Calculated properties

| Crystal | Theory | Remark | Result |
|---|---|---|---|
| HgCdO₂(100) with a Pd₂Si(10-10) overlayer | r²SCAN+rVV10 with HSE06 band edges | this method failed a lab check: a barrier's change between two metals on one substrate | ΦBn 0.375 eV; ΦBp 1.48 eV |
| Fm-3m TiN(100) on P42/mnm SnO2(110) | r²SCAN+rVV10 with HSE06 band edges | this method failed a lab check: a barrier's change between two metals on one substrate | ΦBn -0.658 eV; ΦBp 3.51 eV |
| MgI₂(0001) with a Co₂FeAl(111) overlayer | r²SCAN+rVV10 with HSE06 band edges | this method failed a lab check: a barrier's change between two metals on one substrate | ΦBn 0.789 eV; ΦBp 3.35 eV |
| P63/mmc AuSn(0001) on Pnma MoO3(100) | r²SCAN+rVV10 with HSE06 band edges | this method failed a lab check: a barrier's change between two metals on one substrate | ΦBn 0.272 eV; ΦBp 2.93 eV |
| BeSe(110) with a Pt(111) overlayer, fit 2 | r²SCAN+rVV10 with HSE06 band edges | this method failed a lab check: a barrier's change between two metals on one substrate | ΦBn 1.73 eV; ΦBp 1.61 eV |
| MgO(100) with an Ir₂P(100) overlayer | r²SCAN+rVV10 with HSE06 band edges | this method failed a lab check: a barrier's change between two metals on one substrate | ΦBn 3.15 eV; ΦBp 3.54 eV |
| Ta(110) in contact with TiO2-terminated SrTiO₃(001) | r²SCAN+rVV10 with HSE06 band edges | - | ΦBn 0.0743 eV |
| hexagonal GaN(10-10) with a LuMg(100) overlayer, fit 2 | r²SCAN+rVV10 with HSE06 band edges | this method failed a lab check: a barrier's change between two metals on one substrate | ΦBn 0.394 eV; ΦBp 2.81 eV |
| LaGaO₃(100) with a SrRuO₃(100) overlayer | r²SCAN+rVV10 with HSE06 band edges | this method failed a lab check: a barrier's change between two metals on one substrate | ΦBn 2.75 eV; ΦBp 2.76 eV |
| cubic ZnS(110) with a Pt₂Si(101) overlayer | r²SCAN+rVV10 with HSE06 band edges | this method failed a lab check: a barrier's change between two metals on one substrate | ΦBn 1.80 eV; ΦBp 1.60 eV |
| WS₂(0001) with a LaMg₃(111) overlayer | r²SCAN+rVV10 with HSE06 band edges | this method failed a lab check: a barrier's change between two metals on one substrate | ΦBn 0.428 eV; ΦBp 1.08 eV |
| MgSiN₂(010) with a Ti₃AlC₂(0001) overlayer | r²SCAN+rVV10 with HSE06 band edges | this method failed a lab check: a barrier's change between two metals on one substrate | ΦBn 2.31 eV; ΦBp 3.28 eV |
| AlN(11-20) with a TiB₂(0001) overlayer, fit 4 | r²SCAN+rVV10 with HSE06 band edges | this method failed a lab check: a barrier's change between two metals on one substrate | ΦBn 2.25 eV; ΦBp 3.39 eV |
| Fm-3m Au(111) on Fm-3m Cs2ZrCl6(111) | r²SCAN+rVV10 with HSE06 band edges | this method failed a lab check: a barrier's change between two metals on one substrate | ΦBn 1.70 eV; ΦBp 3.22 eV |
| Ir(001) in contact with MgWO₄(010) | r²SCAN+rVV10 with HSE06 band edges | - | ΦBn 1.10 eV |
| t-HfO₂(101) with a Pt₂Ge₃(100) overlayer | r²SCAN+rVV10 with HSE06 band edges | this method failed a lab check: a barrier's change between two metals on one substrate | ΦBn 2.71 eV; ΦBp 3.60 eV |